Mn substituting for Sc at the Σ11 (113)[1-10] symmetric tilt grain boundary in L12 Al3Sc, 0.9 solute atoms per nm² by RPBE (remark: not checked against measurements) -> minimum E_seg with respect to an equivalent bulk Al3Sc site (negative if bound) -0.61 eV